First-principles data

Formula; Symmetry; Theory; Optical absorption per unit volume of a small spherical particle in water between 400 and 700 nm [μm²/μm³]; Optical absorption per unit volume of a small spherical particle in water between 700 and 1350 nm [μm²/μm³]
Sc2Pd3Al; P-3m1, trigonal; r²SCAN; 29; 5.1
Fe2Pd; Fd-3m, cubic; r²SCAN; 11; 5.9
La5AlTe4; I4/m, tetragonal; r2SCAN+rVV10; 19; 12
BaCaNiZn; R3m, rhombohedral; r2SCAN+rVV10; 31; 6.9